DFT results

With PET-OMat-S (machine-learned potential), we obtain for Pb$_3$SnS$_2$Te$_2$ [P4/mmm] a formation energy of -0.4 eV/atom. With AM05, we obtain for boron subphosphide [R-3m] (at 3 GPa) a lowest optical phonon at the zone centre (negative if imaginary) of 324.6 cm⁻¹. Calculations on Ga$_2$AlN$_3$ [Cmc2$_1$] with DFT (PBEsol) yield a longest distance from Al to its first shell of neighbours of 1.898 Å. Calculations on rhombohedral Ca2LaRuO6 [#148] (on the lattice of Ba2LaRuO6) with MACE-MPA-0 (machine-learned potential) yield an elastic constant C44 of 38.82 GPa, a Poisson's ratio (Hill average) of 0.207, a longitudinal speed of sound in a polycrystal of 5.091 km/s, a transverse speed of sound in a polycrystal of 3.094 km/s and an elastic Debye temperature of 402.9 K. With PW91, we obtain for MnTaP$_2$ [P-3m1] (on the lattice of MnVP2) a density of states within about 0.2 eV of the Fermi level of 0.540 states/eV per atom, a mean Fermi velocity of 3.420 10⁵ m/s, a spin polarisation near the Fermi level of -3.41 % and a largest spin moment on one atom of 1.525 μB. With PBE+D3(BJ), we obtain for ordered AlSe$_{0.25}$S$_{0.75}$ [P-3m1] (P-3m1 order with 17% unlike pairs) a formation energy of -0.9 eV/atom. Calculations on cinnabar cadmium telluride [P3$_2$21] (on the lattice of HgTe) with HSE06@PBE yield a calculated smallest direct gap of 0.921 eV. In experiments on unstrained CdTe (zinc blende, F-43m), the band gap is 1.5 eV. With PET-MAD-S 1.6 (machine-learned potential), we obtain for SbVC$_2$ [P6$_3$mc] a bulk modulus of 152 GPa.